First-principles data

Sn5GeS2Se2Te2 (Cm, monoclinic) | HSE (remark: doubtful: the cell and its end members may not have kept one structure) | enthalpy of mixing ΔH_mix from the Cm end members Ge3SSeTe and Sn3SSeTe: 10.65 meV per atom